Sb2SSeTe in R3m, no. 160
functional: r²SCAN+rVV10
harmonic mean of the directional hole effective masses: 0.187 m0

LiSbO2 in P4mm, sheet, 3 layers
functional: rVV10
harmonic mean of the directional hole effective masses: 0.726 m0